wurtzite GaN, S-for-N substitution neighboring the Ga vacancy (S_{N}–V_{Ga}), charge -1, spin 1/2, about C1 symmetry, nucleus: Ga with 4 N at 1.92 to 1.95 Å, 1.94 Å from the atom with the most spin
functional: PBEsol on HSE06 geometries
remark: the isotropic part lacks core polarization
isotropic ⁶⁹Ga hyperfine coupling a: -73.2 MHz
axial ⁶⁹Ga hyperfine coupling b (A∥ = a + 2b): 3.11 MHz